Calculated properties

Compound & Case & Theory & Remark & Net spin on the atom (in its Voronoi cell) [electrons] \\
\hline
baddeleyite-type hafnia & Sc substitutional on Hf next to a Nb substitutional on Hf, charge -1, spin 1/2, about C1 symmetry, nucleus: Nb with 7 O at 1.96 to 2.28 Å, part of the defect and with the most spin & DD-PBE0 on HSE06 geometries & - & 0.771 \\
zircon-type hafnium orthosilicate & P substitutional on Si next to a N substitutional on O, charge -1, spin 1/2, about C1 symmetry, nucleus: O with 1 Si at 1.61 Å and 2 Hf at 2.17 to 2.18 Å, 2.17 Å from the atom with the most spin & r2SCAN on HSE06 geometries & this charge is never the stable one & 0.034 \\